copper(II) oxide (P4_2/mmc) by MACE-MPA-0 (machine-learned potential) → E_f -0.72 eV/atom; vs experiment: CuO (C2/c): formation enthalpy = -0.814 eV/atom (298 K)
CaHe2TiF6 (Fm-3m), on the lattice of CaHe2ZrF6 by HSE06 → theoretical band-gap energy 6.84 eV